Computed values

- gas-phase dissociation NbF4(OtBu) → NbF4 + OtBu: r2SCAN-D4//ωB97X-D3(BJ) (remark: not checked against measurements) bond dissociation energy at 0 K 4.13 eV